First-principles data

Task: estimate the DFT-LDA result for trigonal Sn₂VTiS₈ in No. 164.
Answer: net spin moment 0.1 μB/atom

Q: What does r2SCAN meta-GGA give for tetragonal Co₄TiGe₃ in No. 139?
A: The net spin moment is 0.5 μB/atom.

Task: estimate the DFT-LDA result for Rb4MoS4 in P-43m (+3.6% shear strain between [110] and [001]).
Answer: net spin moment 0.2 μB/atom

Q: What does r2SCAN meta-GGA give for cubic nickel in No. 223?
A: The net spin moment is 0.7 μB/atom.
Experiment gives Ni (Fm-3m) a saturation moment per atom of 0.605 μB.

Q: What does HSE06 hybrid DFT give for LiLa2OsO6 in P21/c?
A: The net spin moment is 0.3 μB/atom.

Q: What does HSE12s give for NiAgIr6 in P4/mmm (remark: doubtful: the run may have ended in a false, metastable or unconverged electronic or spin state)?
A: The net spin moment is 0.7 μB/atom.

Q: What does HSE12s give for TbPtC2 in Amm2 (+1% uniaxial strain along [100])?
A: The net spin moment is 1.5 μB/atom.

Q: What does r2SCAN meta-GGA give for orthorhombic NiPt₄Mn₃ in No. 65 (uniaxial strain ε = +2.4% along [100])?
A: The net spin moment is 0.0 μB/atom.

Task: estimate the HSE12 result for μ-Mo₆Fe₇.
Answer: net spin moment 1.5 μB/atom

Task: estimate the r2SCAN meta-GGA result for trigonal Cu₂Ni₃Co in No. 156 (uniaxial strain ε = +1.2% along [11-20]).
Answer: net spin moment 0.6 μB/atom

Task: estimate the MS0 result for NbVBr6 in P-31m (on the lattice of NbVI6).
Answer: net spin moment 0.2 μB/atom

Task: estimate the r2SCAN meta-GGA result for rhombohedral Ga₂NiFe₄ in No. 166 (under biaxial strain of -0.75% in the (0001) plane).
Answer: net spin moment 1.4 μB/atom